Calculated properties

MoAg4 (I4/m)
functional: PBEsol+SOC
total magnetic moment per atom: 0.48 μB/atom

CH₄N₂Se (Pmc2₁, orthorhombic)
functional: r2SCAN+D3(BJ)-ATM+SOC
average volume per atom: 11.8 Å^3/atom

YCuZnAl₂ (I4mm, tetragonal)
functional: DFT (LDA)
remark: doubtful: it includes the strain energy of another functional's geometry
formation enthalpy: -0.47 eV per atom

Mg₃Y₃PtCuAl (P6̄, hexagonal)
functional: DFT-PBEsol
reflectance at 589 nm: 61.73 %
589 nm refractive index: 2.241
optical constant k at λ = 589 nm: 3.594
193 nm refractive index: 0.907
optical constant k at λ = 193 nm: 1.948

MnFeGe (Pmmn, orthorhombic), +1.6% (001) biaxial strain
functional: optB88-vdW
electronic DOS in a window of about ±0.2 eV centered on the Fermi energy: 0.585 states/eV per atom
spin polarization near EF: -43.11 %
maximum local spin moment: 2.817 μ_B

Mg5SSeTe3 (R3m)
functional: DFT (r2SCAN)
CBM effective mass: 0.24 m₀

PbCoS₂ (P4/nmm, tetragonal)
functional: PET-OMat-S (machine-learned potential)
remark: without LO-TO splitting
maximum zone-center phonon frequency (no LO-TO splitting): 320 1/cm

Ti₅Se₄ (I4/m, tetragonal), pressure: 2.5 GPa
functional: r2SCAN+SOC
electronic DOS in a window of about ±0.2 eV centered on the Fermi energy: 0.685 states/eV per atom

Pb₅HgS₆ (C2/m, monoclinic)
functional: DFT-PBEsol
average volume per atom: 24.8 Å^3/atom

HfReS₂Se₂ (P3̄m1, trigonal)
functional: rVV10
C13: 17.15 GPa
C33: 48.32 GPa
C44: 15.27 GPa
maximum local spin moment: 0.681 μ_B
νH: 0.296

Be₈HfTi₃ (Fmmm, orthorhombic)
functional: DFT-PBEsol
formation enthalpy: -0.14 eV per atom

BaAl₂TiO₆ (R3̄, rhombohedral), ordered R3̄ structure with 33% unlike-atom pairs
functional: MACE-MPA-0 (machine-learned potential)
average volume per atom: 14.5 Å^3/atom